Simulation summary

Crystal	Case	Functional	Remark	Result
p(2×2)-O/Pt(111) (0.25 ML, fcc hollow)	Ru atom (in C9H9O3Ru; bonded to 7 C, and to Pt of the surface) of the adsorbed product of the step Ru(dmbd)(CO)3 → C9H9O3Ru* + H* (Ru(dmbd)(CO)3 dissociates at a C-H bond of one of the diene's methyls; dmbd = 2,3-dimethylbutadiene), adsorption density 0.94 nm⁻²	RPBE ΔSCF on r²SCAN+rVV10 geometries	not checked against measurements; the program warned about the relaxation's electronic state; the product may have lower forms; less sure for a transition metal in a compound	core-level Ru 3d5/2 binding-energy shift (relative to Ru bonded to 7 C in gaseous Ru(dmbd)(CO)3, after adding the adsorbate-free surface's work function) -1.16 eV
Si(100)-(2×1), with one F on each dimer atom	Ru atom (in O2Ru; bonded to 2 O, and to 2 Si of the surface) of reacted RuO4 (split into O2Ru (on Si) and 2 × O (on Si)), coverage 0.85 per nm²	PBEsol ΔSCF on r²SCAN+rVV10 geometries	not checked against measurements; other products may be lower; less sure, as electrons probably drifted into a level that the hole pulls down; less sure for a transition metal in a compound	Ru 3d5/2 chemical shift referenced to the ruthenium atom bonded to 4 O in the free RuO₄ molecule -7.02 eV
bare Pd(111)	Ru atom (bonded to 7 C, and to 3 Pd of the surface) of intact adsorbed Ru(EtCp)2, coverage 0.95 per nm²	PBEsol ΔSCF on r²SCAN+rVV10 geometries	not checked against measurements; partly dissociated, with a bond stretched by over 18%; less sure for a transition metal in a compound	core-level Ru 3d5/2 binding-energy shift (relative to Ru bonded to 10 C in gaseous Ru(EtCp)2, after adding the adsorbate-free surface's work function) -0.26 eV